First-principles data

H_O (one H on an O site) in amorphous In-Ga-Zn oxide with In:Ga:Zn = 1:3:2 (E_F − E_CBM = 0, vs. ½O2 and ½H2) was studied in HSE06 (relaxed in HSE06) (remark: a learned potential made the glass; not checked against measurements), where its standard deviation of the defect formation energy across sites (q = +1) equals 0.47 eV.

neutral loss of PF3 on electron ionization of gaseous RhCl(PF3)2 (products: RhCl(PF3)⁺ + PF3 + 2 e⁻) was studied in ωB97M-V//ωB97X-D3(BJ) (remark: not checked against measurements), where its thermochemical threshold at 0 K equals 10.51 eV.

The reaction Ru(tmm)(CO)3 → Ru(tmm)(CO)2* + CO (Ru(tmm)(CO)3 = tricarbonyl(trimethylenemethane)ruthenium) at a full inhibitor layer of aniline (bound by aniline + OH* → C6H6N* + H2O; 4.2 per nm²) on amorphous HfO2 with 6.7 OH per 100 Å² of surface (supercell area 1.19 nm², p_gas = 10 Pa) was studied in transition-state theory on HSE06-D3(BJ)//r2SCAN+rVV10 (remark: not checked against measurements; a surface atom is drawn up, over an unknown barrier; from a constrained structure, not a true saddle; one patch of a glass that a learned potential made; the final products' energy is unknown; with estimated vibrations), where its log10(r_net / s⁻¹) per site at 150 °C, competing reactions neglected equals -39.4, its log10(r_net / s⁻¹) per site at 250 °C, competing reactions neglected equals -31.9 and its log10(r_net / s⁻¹) per site at 350 °C, competing reactions neglected equals -26.9.

Within PBEsol, S on the Si site in cubic CoSi (space group P2_13) (remark: not checked against measurements) is found to have a formation energy above that of the most favorable S site, at the Co-rich extreme where the formation energy of a native defect falls to zero of 0.00 eV, a formation energy above that of the most favorable S site, at the Si-rich extreme where the formation energy of a native defect falls to zero of 0.00 eV and a formation energy relative to the most stable S site, at the midpoint of the chemical potential range of 0.00 eV.

carbon interstitial in the asymmetric 61.9° (1 -5 5)/(-7 -1 1) coincidence boundary (Σ17) of bcc molybdenum (site ranked 20 of 64 by stability with a machine-learned interatomic potential (1 = most stable), 0.71 solute atoms/nm²) was studied in PBEsol + Landauer transport (remark: the same calculation in r2SCAN missed its lab check on pure metals' clean boundaries), where its impurity-induced excess boundary resistance (resistance × area) equals 0.032 fΩ m², its specific resistance equals 0.931 fΩ m², its 1 − T̄ for electrons incident from the (1 -5 5) grain (T̄ = mean transmission probability) equals 52.5 %, its 1 − T̄ for electrons incident from the (-7 -1 1) grain (T̄ = mean transmission probability) equals 54.8 % and its Landauer–Büttiker conductance per unit area equals 0.5764 ×10¹⁵ S/m².

the surface dissociation step CH3NH2* + * → CH2NH2* + H* on Al/Ir-terminated IrAl(110) was studied in harmonic transition-state theory on r2SCAN+rVV10//rev-vdW-DF2 (remark: the same calculation in rev-vdW-DF2 missed its lab check on barriers), where its log10 of the forward rate constant in s⁻¹ at 200 °C equals 4.6, its log10 of the forward rate constant in s⁻¹ at 300 °C equals 5.9, its log10 of the forward rate constant in s⁻¹ at 400 °C equals 6.9, its log10 of the reverse rate constant in s⁻¹ at 300 °C, per site at unit coverages equals 3.1 and its log10 of the reactive sticking probability at 300 °C equals -0.4.

wurtzite ZnO with 8.33% Na and 8.33% Al on the cation sublattice (fully relaxed, single Zn40Na4Al4O48 SQS) was studied in r2SCAN+rVV10 (remark: not checked against measurements), where its static relative permittivity ε_r normal to c at constant strain equals 8.64 and its κ_33 (static, fixed strain) equals 9.49.

Within r2SCAN on HSE06 geometries, a C interstitial defect in monoclinic Ga2O3 (charge +3, spin 1/2, about Cs symmetry, nucleus: C with 3 O at 1.35 to 1.37 Å, part of the defect and with the most spin) (remark: this charge is never the stable one) is found to have a site spin magnetisation (Voronoi-cell integration) of 0.575 electrons.

Within r2SCAN+rVV10 on rev-vdW-DF2 geometries, an ordered monolayer of the phosphonic acid C12H24F3O3P (R-PO(OH)2 → RPO3H* + ½ H2, R = 12,12,12-trifluorododecyl) on pristine (111) facet of Cu (3.04 molecules/nm², 1 per cell) (remark: this kind of calculation missed its lab check; such changes were mostly too negative) is found to have a change in work function after coating (Δφ) of -0.37 eV.

am-TiSi (equal spin-up and spin-down densities imposed) was studied in PBEsol on rescaled r2SCAN cells (remark: not checked against measurements; a learned potential made the glass), where its ρ_m equals 4.28 g/cm³.

H2 adsorbed on a full inhibitor layer of (dimethylamino)trimethylsilane (bound by SiMe3(NMe2) + H* → SiC3H9* + C2H7N; 3.4 per nm²) on amorphous TiO2 with 4.1 OH per nm² (1.46 nm² cell) was studied in ωB97M-V//r2SCAN+rVV10 (remark: r2SCAN+rVV10 missed its lab check on layers' densities and losses; one patch of a glass that a learned potential made), where its energy of molecular adsorption, with negative values meaning bound equals -0.13 eV.

Nb on the Si site in 4H-SiC (defects of charge +1 on quasi-cubic Si sites of the 4H lattice, mean over crystal directions, ignoring scattering by free carriers) was studied in HSE06 (partly with r2SCAN force constants) + T-matrix and Boltzmann transport (remark: the same calculation in r2SCAN missed its lab check on dopants that give free carriers; the defect's scattering is probably a little low; from a small supercell, whose images affect the defect strongly), where its defect density threshold for 10% suppression of κ_ph at T = 300 K equals 1.5e+18 cm⁻³ and its defect density threshold for 50% suppression of κ_ph at T = 300 K equals 4.4e+19 cm⁻³.

gaseous RuO2Br2⁻ (doublet, anion of: dibromodioxoruthenium) was studied in B2GP-PLYP-D3(BJ)//ωB97X-D3(BJ), where its electronic spin-state splitting E_quartet − E_doublet equals 0.20 eV.

MoO2Cl2 adsorbed on a full inhibitor layer of acetic acid (bound by AcOH + OH* → C2H3O2* + H2O; 3.9 per nm²) on amorphous Ta2O5 with 4.7 OH per 100 Å² of surface (lateral cell area: 1.27 nm²) was studied in transition-state theory on rev-vdW-DF2//r2SCAN+rVV10 (remark: not checked against measurements; one patch of a glass that a learned potential made; the slab has a lower form; with estimated vibrations), where its k_B T² d ln k_des/dT for molecular desorption at 400 °C equals 1.03 eV, its log10 of the molecular desorption rate constant in s⁻¹ at 250 °C equals 8.9, its log10 of the molecular desorption rate constant in s⁻¹ at 400 °C equals 11.1 and its log10 of the molecular desorption rate constant in s⁻¹ at 550 °C equals 12.5.

Within scalar-relativistic CCSD(T), the gallium–lead neutral-atom pair in isolation (lowest-energy state found, zero impact parameter, as a function of c.m. collision energy) (remark: not checked against measurements) is found to have a turning-point distance for a collision energy of 300 eV of 0.929 angstrom.

Within transition-state theory on optB88-vdW//r2SCAN+rVV10, tetrakis(tert-butoxo)hafnium adsorbed on a full inhibitor layer of ethanol (bound by EtOH → C2H5O* + ½ H2; 6.7 per nm²) on clean (110) surface of tungsten (supercell area 1.48 nm², p_gas = 10 Pa) (remark: not checked against measurements; with estimated vibrations) is found to have a base-10 logarithm of the equilibrium fractional coverage of the intact adsorbate at 250 °C, without reactions of -7.2.

Within HSE06 ΔSCF on r2SCAN+rVV10 geometries, a C atom (in C4H10AlO; bonded to H, O and 2 C) of the adsorbed product of the step N-H* + AlMe2(OiPr) → N-AlMe(OiPr)* + CH4 on AlN(10-10) with one NH2 on each surface Al atom and one H on each surface N atom (adsorbed at an areal density of 1.08/nm²) (remark: its lab check passed, but had no case like this; the product may have lower forms) is found to have a C 1s binding energy (referenced to the vacuum level of the adsorbate-free surface, calibrated to one measured line) of 290.92 eV.

Within r2SCAN on r2SCAN+rVV10 geometries, an N atom (bonded to 2 H and N) of intact adsorbed N2H4 on adsorbate-free Si(100) with buckled Si-Si dimers in a p(2×2) arrangement (adsorbed at an areal density of 0.85/nm²) (remark: at best metastable, as a reacted form is lower; less sure, as electrons probably drifted into a level that the hole pulls down) is found to have a Bader charge on core-ionised N, counting the hole's positive charge of -0.87 e and an adsorbate Bader electron gain in the core-hole state (overstates charge transfer) of 0.36.

The reaction Al* + 3 F* + 2 Al(CH3)3(g) → Al vacancy + 3 AlF(CH3)2(g) at a top Al atom (originally bonded to 3 O and 3 F) on fluorine-passivated α-Al2O3(0001) with 15.3 fluorine atoms per nm² (lateral cell area of 1.37 nm²) was studied in RPBE//r2SCAN+rVV10 (remark: r2SCAN+rVV10 missed its lab check on which materials etch), where its net reaction energy per atom removed equals 1.87 eV.

the silicon–tin neutral-atom pair in isolation (lowest-energy spin-unrestricted solution found) was studied in scalar-relativistic LDA (remark: unlike r2SCAN's), where its net number of unpaired electrons at 0.5 Å equals 0.00.

Ta on the Si site in β-Si3N4 (minimum-energy configuration at every charge state) was studied in HSE06 (remark: the spin is unsure; not checked against measurements), where its transition level ε(1−/0) measured from the VBM equals 4.32 eV, its pressure derivative of the (0/-1) level position above the valence-band maximum equals 7 meV/GPa and its pressure coefficient of E_C − ε(0/-1) equals 7 meV/GPa.

Within rev-vdW-DF2, the reaction SiCl3CH2CHCH2* → SiCl2CH2CHCH2* + Cl* on Si-terminated MnP-type RhSi(011) (axes b < a < c) (remark: not checked against measurements) is found to have a surface reaction energy ΔE, each adsorbate in its own cell of -1.33 eV.

Within optB86b-vdW on r2SCAN geometries, vacancy-assisted Cu migration in cubic Ta (space group Im-3m) (on the Ta sublattice, in a pair with one Ta vacancy) (remark: the same calculation in r2SCAN missed its lab check on differences between solutes) is found to have a Q with thermal equilibrium vacancies of 3.79 eV and an E_a for diffusion at constant c_v of 0.61 eV.

the reaction Ru(cod)(CO)3(g) + 2 chd(g) → Ru(s) + 10/3 C6H6(g) + 3 CO(g) + 4 H2(g) (chd: 1,3-cyclohexadiene, cod: 1,5-cyclooctadiene) was studied in rev-vdW-DF2 (remark: this method missed its lab check, putting depositions too far uphill), where its electronic energy of reaction equals 2.48 eV, its reaction free energy ΔG(T = 200 °C, p_i = 1 bar for each gas) equals -3.23 eV, its reaction free energy ΔG(T = 300 °C, p_i = 1 bar for each gas) equals -4.20 eV and its reaction free energy ΔG(T = 400 °C, p_i = 1 bar for each gas) equals -5.18 eV.

the reaction SiCl2(AsH3)(g) + e⁻ → SiCl2⁻(g) + AsH3(g) was studied in CCSD(T)//ωB97X-D3(BJ) (remark: not checked against measurements), where its thermochemical threshold at 0 K equals -1.03 eV.

Within r2SCAN, an O atom (neighbours Ga at 1.91 Å (which has 4 O), Zn at 2.04 Å (4 O), In at 2.19 Å (5 O), In at 2.40 Å (4 O); 2.81 Å from the defect) at interstitial H (charge -1; as H on metal; nearest metals In at 1.8 Å, Ga at 2.7 Å, Zn at 2.8 Å, Ga at 3.1 Å and In at 3.3 Å) in low-density a-InGaZnO4 model with ρ = 4.75 g·cm⁻³ (remark: not checked against measurements; a learned potential made the glass; usually not the lowest form at this charge; without the cell's charged background, about 0.2 eV higher per unit of positive charge; with the core hole its sign may differ) is found to have an initial-state chemical shift of the O 1s binding energy from its mean in the defect-free film of 0.35 eV and a change in the atom's initial-state O 1s binding energy on introducing the defect of -0.60 eV.

Within transition-state theory on rev-vdW-DF2//r2SCAN+rVV10, the reaction Ru(C5H5)* + H2 → RuH(C5H5)* + H* (with that H on an atom that held the fragment) on methylated amorphous SiO2 (a model of SiOCH), with 2.8 Si-CH3 and 1.4 OH per nm², carrying the product of O-H* + RuCp2 → O-Ru(C5H5)* + CpH (1.45 nm² cell, gas at 10 Pa) (remark: not checked against measurements; one patch of a glass that a learned potential made; the product can fall back, so it assumes a further step that takes 1 s; the slab may have a lower form) is found to have a log10(r_net / s⁻¹) per site at 150 °C, competing reactions neglected of -17.4, a log10(r_net / s⁻¹) per site at 250 °C, competing reactions neglected of -16.0, a log10(r_net / s⁻¹) per site at 350 °C, competing reactions neglected of -15.1 and a log10(r_net / s⁻¹) per site at 450 °C, competing reactions neglected of -14.4.

amorphous HfAl (melt-quenched, atoms at rest) was studied in PBEsol + Kubo-Greenwood (remark: the same calculation in r2SCAN missed its lab check on glasses; a learned potential made the glass), where its residual (temperature-independent) part of the resistivity equals 187 micro-ohm cm.

Within LAK on r2SCAN geometries, an In atom (neighbours O at 2.04, 2.05, 2.12 and 2.34 Å; nearest metal Ga at 3.15 Å; 2.19 Å from the defect) at an O vacancy (charge +1; the missing O was bonded to 2 In and 2 Ga; nearest metals Ga at 1.8 Å, Ga at 1.9 Å, In at 2.2 Å, In at 2.4 Å and Ga at 3.5 Å) in amorphous In-Ga-Zn oxide (In:Ga:Zn = 3:2:1) (remark: not checked against measurements; a learned potential made the glass; the isotropic part lacks core polarization; this form is never the stable one in HSE06) is found to have an a_iso(¹¹⁵In) of -47.4 MHz, a weakest principal hyperfine coupling to the indium-115 nucleus of -41.8 MHz, an A_mid(¹¹⁵In) (hyperfine principal value of intermediate magnitude) of -50.0 MHz and a ¹¹⁵In A-tensor principal value (largest by absolute value) of -50.4 MHz.

Within one-shot HSE06 on r2SCAN+rVV10 orbitals and geometries, a free-standing (-111) film of 2 cation layers cut from monoclinic (P21/c) Hf0.5Zr0.5O2 (Hf and Zr in alternate planes, with 4 H2O taken up on each face per 44 Å² cell) (remark: not checked against measurements) is found to have a formation energy relative to monoclinic P21/c bulk and gas-phase H2O at 0 K of -203.3 meV per cation.

the second transition state in the aqueous cleavage of the Si-O bond of SiH3-OSiH3 (a cluster model of hydrogen silsesquioxane) by water (3 further explicit waters, in pure water, associative path; at this point: Si-O breaks and 2 H transfers) was studied in ωB97M-V/SMD//B3LYP-D4, where its WBI of the Si–O bond to the leaving group equals 0.42, its IAO charge on the central Si atom equals 1.00 e and its leaving-oxygen IAO charge equals -1.01 e.

A surface Mg atom (bonded to 5 O, and to C of the adsorbate; level with the adsorbate-free surface's top heavy atom) beside intact adsorbed AlMe3 on clean MgO(100) slab (adsorbed at an areal density of 0.71/nm²) was studied in r2SCAN on r2SCAN+rVV10 geometries, where its ground-state partial charge on Mg from Bader analysis equals 1.68 e and its Bader charge on core-ionised Mg, counting the hole's positive charge equals 2.26 e.